1. GeO2 (Ibam): DFT-r2SCAN density 3.961 g/cm³, mean distance to the nearest neighbour 1.734 Å, lattice constant a 4.875 Å, lattice constant b 11.36 Å, lattice constant c 9.507 Å, mean distance from Ge to its 4 nearest neighbours 1.739 Å [expt.: GeO2 (phase not stated): density = 4.25 g/cm³]
2. ZrV2Ga4 (I4/mmm, no. 139): DFT-r2SCAN volume 15.2 Å³ per atom
3. (001) Bi2O2S surface (Pnnm, no. 58), thickness t = 5.7 Å: DFT (LDA) electron affinity 5.07 eV
4. Rb2Na2Pb4Sb3As (Cm): PET-MAD-S 1.6 (machine-learned potential) bulk modulus 22 GPa
5. La3Rh2In3 (P-1), neutral In vacancy (3-fold site), 32-atom cell, from the pure elements: DFT-PBEsol defect formation energy 2.15 eV
6. HfBr2I2 (P2/c, no. 13): DFT (LDA) calculated widest gap near the Fermi level 2.201 eV, calculated gap between filled and empty levels 2.201 eV
7. VTaO4 (P2/c), neutral V-on-Ta antisite, 24-atom cell, from the pure elements: DFT-r2SCAN defect formation energy 2.16 eV
8. vysotskite (PdS), point defect Sb_Pd (site 2 of 3), 6.25% Sb doping: DFT-HSE06 calculated widest gap near the Fermi level 0.255 eV, calculated gap between filled and empty levels 0.000 eV [expt.: undoped PdS (P42/m): band gap = 1.6 eV]
9. AuBiO2 (C2/m), neutral Bi vacancy, 32-atom cell, from the pure elements: DFT-PBEsol defect formation energy 3.89 eV
10. VWCr2 (Fm-3m): DFT-r2SCAN density of states within about 0.4 eV of the Fermi level 0.583 states/eV per atom
11. (100) CaCu2GeSe4 surface (I-42m, no. 121), thickness t = 12.2 Å: DFT-PBEsol surface energy 0.64 J/m²
12. Hf5MnSb2 (C2/c, no. 15), neutral point defect V_Mn, calculated in a cell of 32 atoms: DFT-r2SCAN density of states within about 0.4 eV of the Fermi level 0.821 states/eV per atom, spin polarisation near the Fermi level 14.14 %, largest spin moment on one atom 2.817 μB
13. SrPd2InSn (P4/nmm, no. 129): TASK calculated band gap 0.00 eV
14. Pd2Sn (Pnma), (010) surface, 8.7 Å film: BLYP (remark: doubtful: it includes the strain energy of another functional's geometry) surface energy 0.60 J/m²
15. Y2CI2 (R-3m), Ge substituting for C, 1 in 7: r2SCAN+D3(BJ) lattice constant a 3.908 Å, lattice constant c 31.46 Å, mean distance from the doped site to its 6 nearest neighbours 2.796 Å, change in volume per atom 2.865 %
16. BaCoF6 (R-3m): r2SCAN+rVV10 volume 13.7 Å³ per atom
17. GeSi6C6Sn (Cm, no. 8), neutral point defect V_C (site 4 of 6), vs. pure elements, 28 atoms/cell: DFT-PBEsol defect formation energy 3.51 eV
18. RbK3Au2Sb2 (Pm, no. 6), neutral point defect V_Sb (10-fold site), vs. pure elements, 32 atoms/cell: DFT-HSE06 (remark: doubtful: it includes the strain energy of another functional's geometry) defect formation energy 2.98 eV
19. Sr2Ca2Mg2P2BiSb (Cm, no. 8): DFT-HSE06 energy of formation -1.07 eV per atom
20. AcPtI, neutral point defect V_Pt in a sheet, calculated in a cell of 24 atoms: DFT-r2SCAN electron affinity 4.20 eV
21. Ag2Ga2SSe3 (C2), Al substituting for Ga, 1 in 8: DD-RSH-CAM calculated widest gap near the Fermi level 2.178 eV, calculated gap between filled and empty levels 2.178 eV
22. Ir2Sb2SeS (P21): DFT-PBEsol (remark: doubtful) hole mass (harmonic mean over directions) 0.416 m_e
23. Mo6AgSe8 (R-3), neutral Se vacancy (next to 4 Mo), 30-atom cell, from the pure elements: PET-MAD-S 1.6 (machine-learned potential) defect formation energy 1.98 eV
24. alpha-AgGaO2 (R-3m), Se substituting for Ag, 1 in 7: r2SCAN+D3(BJ)-ATM (remark: doubtful: the smearing may have much effect on the result) net spin moment of the cell 0.098 μB, largest spin moment on one atom 0.019 μB